Crystal & Symmetry & Method & Remark & Highest-frequency Γ mode without LO–TO splitting [cm⁻¹] \\
\hline
Co$_3$Pt$_5$ & Pmm2 & EAM (force field) & without LO-TO splitting & 260 \\
C$_9$H$_8$INO$_2$S & P$\bar{1}$ & HSE06+D3(BJ) & without LO-TO splitting & 3169 \\